Relaxed structures from a DFT study of these cases:
- an N vacancy with added O near the interface of SiO2 on Si3N4 (model 2)
- an N vacancy near the interface of SiO2 on Si3N4 (model 2)

They can include metastable forms and reference structures, such as a clean host or a free molecule. Learned potentials proposed many of the starting structures, and made any amorphous part.

A periodic cell (H17N80O72Si94, charge -2, net moment 1 μB), relaxed in r2SCAN:
263
Lattice="11.3 0 0 0 11.3 0 -0.2279 0.9257 25.4412" pbc="T T T"
Si 1.504 0.632 0.135
O 9.856 2.126 0.087
O 3.115 3.346 0.111
O 10.495 9.225 0.089
H 6.307 4.98 0.386
N 7.249 5.136 0.729
H 2.408 9.088 0.669
O 10.691 6.527 0.811
O 2.904 0.909 0.948
Si 8.713 1.275 0.906
N 2.125 5.773 0.89
H 7.629 8.961 0.943
N 0.304 0.125 1.218
H 2.638 6.591 1.204
N 6.956 8.248 1.175
N 7.339 2.327 1.34
Si 0.218 9.671 1.289
Si 3.084 2.448 1.477
N 1.815 9.066 1.489
N 9.596 4.215 1.552
Si 7.308 6.591 1.633
Si 7.891 3.929 1.795
H 5.678 0.413 1.901
N 1.563 2.973 2.206
Si 1.735 4.779 2.244
Si 10.196 5.735 2.173
Si 6.004 1.765 2.402
N 9.205 0.819 2.504
N 4.477 2.692 2.49
N 5.83 6.611 2.462
Si 5.846 8.3 2.503
N 8.726 6.496 2.725
Si 10.796 0.17 2.77
N 10.777 9.746 2.81
N 4.286 8.845 2.881
N 0.376 5.562 3.035
Si 2.674 9.342 2.993
H 3.118 0.351 3.098
H 5.362 5.973 3.076
H 10.175 9.091 3.281
N 7.494 4.241 3.481
N 2.751 4.841 3.615
N 2.887 10.904 3.731
Si 1.101 2.405 3.908
Si 8.447 1.211 4.018
N 6.783 1.728 3.968
Si 3.769 3.452 3.988
N 6.454 8.899 4.045
N 0.245 0.907 4.111
Si 8.158 5.668 4.163
N 1.943 8.387 4.227
H 1.004 8.735 4.419
Si 1.204 5.072 4.506
N 2.642 2.339 4.613
Si 4.793 8.793 4.569
Si 6.703 3.33 4.732
N 0.313 3.634 4.852
N 9.178 2.423 5.05
N 5.054 3.749 5.07
N 9.561 5.468 5.187
N 6.979 6.417 5.169
N 4.212 7.225 5.204
N 8.811 11.249 5.198
Si 7.285 8.112 5.299
Si 3.329 11.158 5.427
Si 2.551 7.474 5.53
N 8.961 8.221 5.504
Si 10.065 3.834 5.596
N 1.688 5.974 5.803
N 4.307 9.828 5.795
Si 0.399 11.492 5.78
Si 9.39 9.818 5.976
N 11.109 9.856 5.951
Si 5.518 6.71 6.143
N 4.127 1.151 6.281
Si 9.212 1.252 6.303
N 7.37 3.795 6.266
N 1.939 11.498 6.314
Si 2.589 2.017 6.357
Si 9.556 6.791 6.382
N 6.238 8.239 6.683
Si 4.826 3.868 6.834
N 10.773 1.134 6.919
N 2.027 8.066 7.095
N 3.192 3.596 7.164
N 10.972 7.25 7.208
Si 0.484 8.857 7.219
Si 5.315 9.608 7.196
N 5.476 5.471 7.299
Si 1.224 6.493 7.349
N 10.179 3.814 7.386
Si 7.199 5.163 7.371
N 8.725 10.001 7.541
N 6.104 11.101 7.48
N 8.198 1.431 7.647
N 8.565 6.169 7.636
Si 4.971 1.095 7.724
Si 7.289 2.839 7.738
N 5.622 2.659 7.826
Si 10.877 2.386 8.099
Si 7.655 11.169 8.139
H 8.997 9.308 8.229
Si 9.28 4.829 8.55
Si 2.376 3.849 8.611
H 11.056 10.541 8.625
N 1.129 2.709 8.667
N 7.716 4.131 8.749
N 1.779 5.52 8.688
N 4.601 9.388 8.705
N 0.116 9.597 8.704
H 4.115 8.504 8.903
N 4.242 0.821 9.301
H 7.672 10.971 9.559
N 10.344 1.952 9.781
Si 4.478 10.538 9.95
N 10.094 5.265 9.979
N 3.664 7.303 10.046
Si 2.17 6.439 10.077
Si 0.692 2.191 10.246
N 3.206 3.447 10.16
H 4.548 6.867 10.274
Si -0.016 8.884 10.261
N 1.331 7.866 10.435
Si 3.523 1.78 10.52
H 7.096 8.48 10.516
N 9.712 8.132 10.582
N 1.896 1.14 10.77
N 3.067 10.097 10.935
Si 9.589 6.52 11.025
N 7.77 1.624 11.111
Si 2.873 8.433 11.108
N 5.747 10.723 11.14
Si 9.428 2.01 11.293
H 7.16 2.417 11.268
N 0.701 3.532 11.286
Si 8.263 8.771 11.354
N 0.211 10.111 11.41
Si 2.283 3.994 11.538
Si 10.687 4.523 11.478
N 8.638 10.418 11.498
N 2.259 5.644 11.603
O 8.036 6.235 11.593
Si 1.695 10.974 11.597
Si 7.292 11.398 11.688
N 4.378 1.624 12.104
N 9.474 3.54 12.126
N 10.724 6.063 12.284
N 10.297 1.029 12.403
O 4.673 5.375 12.408
Si 10.173 10.598 12.437
Si 5.106 11.397 12.572
N 3.272 7.894 12.685
Si 3.301 6.213 12.822
O 2.68 3.415 12.99
O 7.058 3.925 13.009
N 8.044 8.249 13.042
Si 7.783 6.584 13.223
N 1.642 11.372 13.29
N 6.635 11.507 13.345
H 3.646 8.545 13.359
Si 3.925 2.552 13.509
Si 8.62 3.939 13.532
Si 5.745 4.757 13.451
O 4.12 10.517 13.492
Si 0.125 0.892 13.785
O 6.378 6.174 13.979
Si 10.443 6.359 13.976
Si 9.228 9.143 13.961
N 8.909 5.563 14.105
O 4.938 3.599 14.259
Si 2.95 11.305 14.316
O 2.941 5.807 14.357
O 10.207 7.907 14.506
O 3.538 1.495 14.664
O 8.854 2.871 14.749
O 0.349 5.797 14.917
O 8.339 10.088 15.031
Si 7.008 11.066 14.953
O 0.064 11.674 15.385
Si 1.841 5.623 15.52
O 5.744 10.307 15.697
O 2.976 10.536 15.742
O 7.206 1.134 15.851
Si 8.352 2.233 16.157
O 1.905 4.132 16.16
Si 4.363 10.16 16.52
O 2.215 6.717 16.668
Si 10.997 0.793 16.87
O 9.477 1.37 16.96
O 4.129 8.624 16.969
O 7.856 3.521 17.064
O 3.1 2.067 17.306
Si 1.82 3.043 17.345
O 0.529 2.097 17.351
O 9.036 5.979 17.429
O 10.7 8.105 17.607
Si 3.007 7.699 17.68
O 0.064 10.756 17.763
O 4.435 11.112 17.833
Si 7.924 4.882 17.945
O 6.433 5.561 18.08
Si 10.141 6.761 18.335
Si 3.815 1.163 18.423
O 1.85 8.683 18.367
Si 0.292 9.264 18.354
O 0.131 5.848 18.738
O 3.968 6.769 18.658
O 1.811 3.823 18.765
O 4.999 2.082 19.037
Si 5.282 5.949 19.182
O 8.491 4.55 19.426
O 2.766 0.813 19.636
Si 0.866 4.744 19.68
O 9.447 7.224 19.74
O 4.719 4.576 19.845
O 10.942 9.361 19.867
O 8.789 2.098 20.099
Si 4.971 3.066 20.316
O 10.945 3.843 20.309
Si 9.34 3.625 20.429
O 6.028 6.75 20.395
O 1.912 5.397 20.739
Si 9.899 8.434 20.713
O 6.453 11.743 20.762
Si 7.495 1.674 20.984
O 6.442 2.935 21.005
Si 2.955 1.13 21.218
O 3.748 2.574 21.3
O 8.535 9.116 21.276
O 3.99 11.329 21.838
O 8.923 3.983 21.943
O 1.534 1.068 22.005
Si 5.917 6.489 22.002
O 10.749 7.887 21.984
Si 2.665 6.003 22.061
O 2.095 7.515 22.147
Si 5.578 11.307 22.097
O 4.291 6.232 22.211
O 8.177 1.298 22.414
O 6.105 9.833 22.365
O 1.115 9.893 22.549
O 6.654 5.179 22.562
Si 7.519 9.08 22.558
Si 0.83 8.321 22.712
O 6.862 7.601 22.762
Si 0.798 11.376 23.094
Si 7.936 4.413 23.158
O 2.145 5.018 23.231
O 10.485 11.518 23.348
O 5.888 0.918 23.427
Si 7.35 1.555 23.79
O 8.375 9.81 23.75
O 7.248 3.152 23.922
O 8.902 5.176 24.201
O 0.694 7.992 24.27
Si 9.36 10.944 24.435
O 1.025 2.81 24.543
O 1.512 11.604 24.538
Si 1.565 4.352 24.584
N 0.161 5.255 25.055
N 8.257 12.189 25.107
Si 9.873 4.657 25.426
Si 0.466 6.923 25.436

A periodic cell (H17N80O72Si94, charge -1), relaxed in r2SCAN:
263
Lattice="11.3 0 0 0 11.3 0 -0.2279 0.9257 25.4412" pbc="T T T"
Si 1.505 0.636 0.128
O 9.859 2.128 0.098
O 3.096 3.364 0.1
O 10.485 9.235 0.107
H 6.314 5.01 0.368
H 2.414 9.134 0.685
N 7.239 5.166 0.754
O 10.686 6.535 0.808
Si 8.71 1.276 0.899
N 2.1 5.799 0.872
H 7.615 8.996 0.928
O 2.894 0.922 0.965
N 0.316 0.136 1.232
H 2.613 6.623 1.171
N 6.962 8.283 1.211
Si 0.215 9.683 1.293
N 7.34 2.339 1.35
Si 3.081 2.466 1.461
N 1.817 9.08 1.502
N 9.591 4.223 1.555
Si 7.304 6.62 1.652
Si 7.887 3.944 1.795
H 5.658 0.432 1.907
N 1.566 3 2.214
Si 1.725 4.813 2.227
Si 10.188 5.744 2.164
Si 6.003 1.78 2.398
N 9.21 0.831 2.508
N 4.478 2.728 2.475
N 5.838 6.653 2.502
Si 5.856 8.342 2.534
N 8.73 6.512 2.739
Si 10.799 0.182 2.771
N 10.79 9.758 2.831
N 4.294 8.891 2.923
N 0.361 5.559 3.045
Si 2.662 9.313 3.012
H 5.358 6.014 3.105
H 10.128 9.121 3.246
H 2.7 0.384 3.252
N 7.497 4.258 3.49
N 2.751 4.888 3.595
N 2.817 10.862 3.816
Si 1.097 2.445 3.891
Si 3.788 3.52 3.935
Si 8.452 1.224 4.012
N 6.785 1.739 3.971
N 0.267 0.935 4.112
N 6.454 8.932 4.092
Si 8.17 5.679 4.171
N 1.939 8.307 4.209
H 0.986 8.629 4.375
Si 1.203 5.089 4.503
N 2.657 2.403 4.593
Si 4.794 8.799 4.605
Si 6.713 3.338 4.728
N 0.34 3.636 4.903
N 9.175 2.442 5.054
N 5.052 3.766 5.059
N 9.57 5.471 5.207
N 7.004 6.432 5.199
N 4.228 7.217 5.204
N 8.837 11.261 5.199
Si 7.306 8.134 5.327
Si 2.568 7.447 5.532
N 8.99 8.245 5.526
Si 3.338 11.15 5.456
Si 10.068 3.841 5.622
Si 0.407 0.271 5.795
N 1.717 5.945 5.821
N 4.243 9.79 5.856
Si 9.449 9.843 5.98
N 11.192 9.909 5.969
Si 5.528 6.712 6.146
N 4.266 1.119 6.209
N 1.963 0.505 6.345
Si 9.197 1.27 6.304
Si 2.828 2.037 6.251
N 7.352 3.801 6.277
Si 9.564 6.798 6.398
N 6.242 8.235 6.703
Si 4.853 3.866 6.82
N 10.755 1.167 6.925
N 3.179 3.498 7.142
N 2.05 8.053 7.096
N 10.992 7.252 7.207
Si 0.515 8.851 7.227
Si 5.319 9.588 7.231
N 5.456 5.466 7.3
N 10.158 3.808 7.419
Si 7.198 5.175 7.377
Si 1.241 6.482 7.356
N 6.139 11.07 7.479
N 8.791 10.028 7.551
Si 5.024 1.067 7.728
N 8.196 1.44 7.659
N 8.566 6.18 7.65
N 5.617 2.655 7.824
Si 7.289 2.85 7.754
Si 7.686 11.161 8.15
Si 10.831 2.373 8.15
H 9.075 9.342 8.242
N 1.136 2.65 8.604
Si 2.363 3.81 8.609
Si 9.268 4.838 8.574
H 11.088 10.543 8.625
N 1.817 5.495 8.675
N 4.619 9.373 8.734
N 0.159 9.604 8.701
N 7.698 4.147 8.76
H 4.151 8.476 8.944
N 4.267 0.798 9.282
H 7.69 10.976 9.569
N 10.381 1.905 9.839
N 10.104 5.25 9.988
N 3.696 7.301 10.041
Si 4.495 10.523 9.973
N 3.233 3.424 10.115
Si 2.208 6.43 10.069
Si 0.743 2.167 10.224
H 4.572 6.861 10.291
Si 0.023 8.883 10.254
N 1.36 7.858 10.417
Si 3.564 1.764 10.518
H 7.115 8.464 10.51
N 9.755 8.13 10.573
N 1.938 1.133 10.778
N 3.077 10.097 10.947
Si 9.641 6.52 11.033
Si 2.896 8.431 11.111
N 5.774 10.711 11.147
N 7.834 1.604 11.172
N 0.751 3.545 11.21
Si 8.289 8.742 11.339
Si 9.5 1.953 11.402
H 7.243 2.406 11.362
N 0.23 10.123 11.395
Si 2.329 3.992 11.509
Si 10.727 4.509 11.484
N 8.663 10.398 11.466
N 2.306 5.638 11.584
O 8.083 6.273 11.597
Si 1.712 10.987 11.655
Si 7.314 11.38 11.715
N 4.428 1.614 12.085
N 9.556 3.507 12.174
N 10.776 6.056 12.276
O 4.725 5.399 12.387
Si 10.168 10.598 12.359
N 10.339 0.97 12.547
Si 5.123 11.377 12.586
N 3.292 7.888 12.68
Si 3.341 6.207 12.817
O 2.76 3.43 12.943
O 7.122 3.971 12.969
N 8.134 8.276 13.039
Si 7.842 6.609 13.236
N 1.6 11.381 13.327
Si 5.8 4.78 13.428
H 3.634 8.541 13.369
N 6.655 11.467 13.358
Si 3.981 2.555 13.491
O 4.111 10.516 13.488
Si 8.665 3.954 13.555
Si 0.281 1.409 13.845
O 6.427 6.201 13.964
Si 10.503 6.373 13.973
Si 9.28 9.184 14
N 8.965 5.586 14.104
O 5.006 3.602 14.222
O 2.987 5.796 14.345
Si 2.939 11.317 14.312
O 10.28 7.938 14.472
O 3.58 1.498 14.635
O 8.823 2.891 14.773
O 0.398 5.806 14.905
Si 7.018 11.052 14.981
O 8.353 10.072 15.062
O 11.013 11.673 15.124
Si 1.887 5.614 15.513
O 5.746 10.298 15.7
O 2.98 10.57 15.75
O 7.213 1.121 15.862
O 1.968 4.133 16.148
Si 8.34 2.239 16.184
Si 4.363 10.17 16.53
Si 10.938 0.739 16.677
O 2.239 6.718 16.651
O 9.482 1.416 16.997
O 4.122 8.633 16.966
O 0.627 1.952 17.086
O 7.809 3.512 17.082
O 3.167 2.093 17.313
Si 1.828 2.986 17.27
O 9.013 5.949 17.415
O 10.687 8.055 17.543
O 0.033 10.686 17.538
Si 3 7.708 17.675
O 4.452 11.111 17.845
Si 7.888 4.879 17.951
O 6.403 5.57 18.067
Si 10.121 6.739 18.31
O 1.821 8.684 18.327
Si 0.257 9.25 18.252
Si 3.838 1.167 18.434
O 1.675 3.714 18.714
O 0.106 5.829 18.73
O 3.949 6.783 18.67
O 5.023 2.067 19.072
Si 5.26 5.95 19.178
O 8.445 4.561 19.44
O 2.77 0.818 19.635
Si 0.827 4.699 19.652
O 9.421 7.248 19.696
O 4.702 4.57 19.837
O 10.883 9.41 19.756
O 8.755 2.108 20.112
Si 4.962 3.069 20.334
O 10.899 3.848 20.33
Si 9.296 3.636 20.441
O 6.022 6.733 20.393
Si 9.869 8.48 20.64
O 1.913 5.334 20.691
O 6.439 11.741 20.786
Si 7.473 1.676 21.003
O 6.42 2.938 21.051
Si 2.946 1.136 21.216
O 8.508 9.149 21.241
O 3.728 2.584 21.307
O 10.73 7.949 21.91
O 3.973 11.336 21.855
O 1.524 1.074 22.009
O 8.883 3.998 21.956
Si 2.642 5.981 22.011
Si 5.896 6.488 21.998
O 2.05 7.485 22.087
Si 5.56 11.306 22.116
O 4.263 6.232 22.188
O 8.166 1.3 22.431
O 6.088 9.834 22.391
Si 7.511 9.085 22.536
O 1.135 9.892 22.547
O 6.604 5.182 22.609
O 6.863 7.6 22.736
Si 0.811 8.323 22.66
Si 0.801 11.372 23.089
Si 7.9 4.416 23.173
O 2.119 5.016 23.205
O 10.488 11.508 23.355
O 5.872 0.914 23.45
O 8.377 9.803 23.74
Si 7.334 1.553 23.801
O 7.236 3.149 23.953
O 8.871 5.177 24.22
O 0.65 7.972 24.217
Si 9.354 10.938 24.429
O 1.021 2.812 24.543
O 1.509 11.602 24.546
Si 1.55 4.357 24.559
N 0.148 5.253 25.052
N 8.251 12.185 25.117
Si 9.86 4.66 25.422
Si 0.444 6.928 25.403

A periodic cell (H17N80O72Si94, charge +1), relaxed in r2SCAN:
263
Lattice="11.3 0 0 0 11.3 0 -0.2279 0.9257 25.4412" pbc="T T T"
Si 1.515 0.642 0.101
O 9.872 2.145 0.094
O 3.105 3.378 0.093
O 10.482 9.237 0.092
H 6.33 5.035 0.28
N 7.231 5.196 0.717
H 2.426 9.141 0.667
O 10.698 6.556 0.804
Si 8.703 1.29 0.856
N 2.115 5.816 0.86
H 7.583 9.039 0.863
O 2.896 0.925 0.96
H 2.648 6.631 1.146
N 0.321 0.138 1.197
N 6.956 8.323 1.192
N 7.338 2.359 1.327
Si 0.223 9.683 1.261
Si 3.087 2.471 1.437
N 1.827 9.085 1.483
N 9.582 4.241 1.551
Si 7.301 6.654 1.598
Si 7.872 3.97 1.754
H 5.657 0.444 1.877
Si 10.185 5.762 2.145
N 1.57 3.011 2.193
Si 1.73 4.824 2.194
Si 6.001 1.794 2.361
N 9.198 0.827 2.468
N 4.479 2.737 2.461
N 5.875 6.685 2.513
Si 5.87 8.371 2.523
Si 10.79 0.182 2.71
N 8.719 6.543 2.697
N 10.797 9.759 2.808
N 4.307 8.913 2.919
N 0.363 5.559 3.033
H 5.331 6.022 3.029
Si 2.664 9.299 2.99
H 2.703 0.36 3.248
H 10.077 9.145 3.157
N 7.455 4.287 3.454
N 2.761 4.896 3.566
Si 1.104 2.452 3.839
N 2.799 10.842 3.826
N 6.777 1.753 3.944
Si 3.79 3.529 3.908
N 0.279 0.939 4.046
Si 8.437 1.232 3.954
Si 8.12 5.721 4.105
N 6.463 8.947 4.1
N 1.946 8.264 4.172
H 0.965 8.519 4.274
Si 1.227 5.091 4.471
N 2.654 2.417 4.573
Si 4.802 8.81 4.592
Si 6.692 3.355 4.69
N 0.341 3.639 4.881
N 9.18 2.468 4.978
N 5.029 3.764 5.066
N 9.541 5.517 5.126
N 7.01 6.439 5.228
N 4.246 7.223 5.183
N 8.847 11.286 5.168
Si 7.301 8.151 5.338
Si 3.355 11.134 5.447
Si 10.027 3.902 5.473
Si 2.586 7.418 5.494
N 8.983 8.272 5.531
Si 0.451 0.234 5.669
N 1.764 5.902 5.812
N 4.257 9.786 5.864
N 11.194 9.909 5.917
Si 9.446 9.87 5.959
N 4.281 1.113 6.202
Si 9.205 1.309 6.231
Si 2.851 2.023 6.208
N 7.37 3.815 6.228
Si 5.521 6.726 6.15
N 1.969 0.502 6.317
Si 9.566 6.811 6.347
N 6.248 8.241 6.724
N 10.808 1.201 6.793
Si 4.83 3.873 6.824
N 11.014 7.227 7.14
N 2.072 8.03 7.06
Si 0.532 8.818 7.134
N 3.143 3.446 7.189
Si 5.333 9.599 7.236
N 10.223 3.921 7.312
Si 7.217 5.2 7.301
N 5.456 5.465 7.291
Si 1.261 6.462 7.324
N 8.812 10.084 7.55
N 6.14 11.088 7.505
N 8.229 1.482 7.592
N 8.59 6.198 7.622
Si 5.021 1.086 7.732
Si 11.122 2.565 7.661
Si 7.299 2.873 7.7
N 5.627 2.67 7.813
Si 7.704 11.23 8.122
H 9.047 9.353 8.212
H 11.196 10.518 8.54
Si 9.27 4.877 8.566
N 0.167 9.547 8.609
N 1.057 2.637 8.723
Si 2.359 3.803 8.663
N 7.728 4.157 8.703
N 1.797 5.48 8.685
N 4.631 9.394 8.746
H 4.149 8.506 8.94
N 4.243 0.83 9.298
H 7.688 11.216 9.556
N 10.041 5.236 10.046
N 3.707 7.273 10.034
Si 4.518 10.555 9.971
Si 2.211 6.423 10.074
N 3.197 3.427 10.156
Si 0.048 8.845 10.162
Si 0.633 2.083 10.334
H 4.59 6.829 10.252
N 10.337 1.463 10.398
N 1.385 7.866 10.439
N 9.779 8.144 10.53
Si 3.57 1.782 10.566
H 7.155 8.512 10.648
N 1.942 1.157 10.899
N 3.103 10.082 10.939
Si 9.619 6.556 11.063
Si 2.946 8.411 11.108
N 0.669 3.542 11.205
N 0.223 10.221 11.166
N 5.775 10.779 11.162
N 8.681 10.489 11.347
Si 10.209 11.241 11.303
Si 8.391 8.817 11.369
N 7.821 1.722 11.486
Si 2.255 3.988 11.524
Si 10.71 4.569 11.557
N 2.28 5.633 11.596
Si 1.746 10.928 11.623
H 7.168 2.462 11.714
O 8.078 6.361 11.678
Si 7.305 11.42 11.773
Si 9.447 2.065 11.884
N 4.427 1.655 12.136
N 10.763 6.121 12.311
O 4.716 5.378 12.416
N 9.625 3.624 12.457
Si 5.111 11.402 12.623
N 3.332 7.877 12.674
N 10.233 0.833 12.797
Si 3.333 6.195 12.829
O 2.644 3.423 12.967
N 8.335 8.406 13.08
O 7.139 4.015 13.194
Si 7.864 6.748 13.306
H 3.629 8.52 13.391
N 1.463 10.96 13.361
N 6.644 11.388 13.402
Si 3.889 2.58 13.525
Si 5.777 4.831 13.51
O 4.045 10.57 13.485
Si 8.666 4.098 13.794
O 6.41 6.311 13.946
Si 11.057 11.107 13.882
Si 10.535 6.436 14.029
O 4.929 3.62 14.249
N 8.961 5.739 14.219
Si 9.439 9.28 14.162
Si 2.833 11.252 14.348
O 2.984 5.805 14.359
O 3.304 1.503 14.575
O 10.396 7.984 14.565
O 8.911 2.99 14.947
O 0.414 5.775 14.906
Si 7.018 11.06 15.044
O 8.375 10.112 15.148
O -0.048 11.761 15.338
Si 1.898 5.612 15.546
O 5.729 10.323 15.735
O 2.959 10.544 15.784
O 7.22 1.17 15.856
O 1.958 4.109 16.139
Si 8.347 2.252 16.294
Si 4.351 10.165 16.576
O 2.249 6.71 16.678
Si 10.98 0.785 16.888
O 4.123 8.624 16.981
O 9.465 1.347 17.052
O 7.807 3.498 17.202
O 0.565 2.07 17.264
O 3.134 2.059 17.294
Si 1.85 3.027 17.336
O 9.037 5.947 17.447
O 10.699 8.086 17.591
Si 3.013 7.698 17.715
O 0.086 10.72 17.686
O 4.436 11.117 17.873
Si 7.91 4.9 18.03
O 6.43 5.594 18.111
Si 10.14 6.749 18.344
Si 0.285 9.244 18.348
O 1.843 8.675 18.373
Si 3.825 1.182 18.453
O 1.79 3.804 18.747
O 0.137 5.846 18.738
O 3.965 6.783 18.694
O 5.003 2.105 19.057
Si 5.282 5.971 19.222
O 8.486 4.596 19.506
O 2.75 0.853 19.642
Si 0.87 4.738 19.681
O 9.437 7.238 19.728
O 10.911 9.388 19.838
O 4.726 4.594 19.875
O 8.789 2.118 20.103
Si 4.977 3.084 20.345
O 10.952 3.844 20.319
O 6.03 6.779 20.423
Si 9.348 3.633 20.466
O 1.934 5.391 20.718
Si 9.88 8.451 20.699
O 6.45 11.749 20.755
Si 7.495 1.675 20.981
O 6.449 2.942 21.028
Si 2.952 1.154 21.227
O 3.749 2.593 21.321
O 8.521 9.125 21.276
O 3.979 11.338 21.828
O 1.528 1.099 22.013
O 8.951 3.971 21.989
Si 2.671 6.019 22.038
Si 5.916 6.504 22.025
O 10.748 7.905 21.955
O 2.094 7.528 22.115
Si 5.568 11.309 22.085
O 4.29 6.24 22.229
O 8.176 1.295 22.413
O 6.093 9.837 22.363
O 1.115 9.912 22.52
O 6.654 5.185 22.571
Si 7.506 9.087 22.557
Si 0.831 8.339 22.671
O 6.859 7.609 22.798
Si 0.798 11.386 23.075
Si 7.93 4.416 23.164
O 2.123 5.047 23.213
O 5.875 0.921 23.42
O 10.488 11.529 23.354
Si 7.334 1.558 23.773
O 8.364 9.819 23.755
O 7.25 3.154 23.942
O 8.876 5.194 24.224
O 0.681 8.017 24.236
Si 9.354 10.952 24.418
O 1.03 2.828 24.534
O 1.518 11.604 24.531
Si 1.555 4.374 24.552
N 0.158 5.272 25.063
N 8.247 12.199 25.1
Si 9.868 4.677 25.416
Si 0.457 6.953 25.395
